When a (0001)-oriented Na2Pt2In surface [P-3m1] is calculated with RPBE (remark: on (0001), C next to Pt, O to In and Na), the RPBE activation energy for CO2 dissociation from the gas phase is 0.52 eV, the dissociation barrier of adsorbed CO2 (RPBE) is 1.57 eV, the RPBE energy of the CO2 dissociation transition state relative to the gas-phase molecule and clean surface is 0.52 eV and the E_ads(dissociated CO2, adjacent fragments, RPBE) is 0.41 eV.